[DFT (r2SCAN)] 211 MAX phase Nb2AlC, (10-11) slab, outermost layer half a plane of C, subsurface Al: average surface stress (f_xx + f_yy)/2 (positive in tension) = 1.1 N/m
[DFT (r2SCAN)] Zr5C4N (space group R-3m), (10-11) slab, outermost layer half a plane of N, subsurface Zr: average surface stress (f_xx + f_yy)/2 (positive in tension) = -1.1 N/m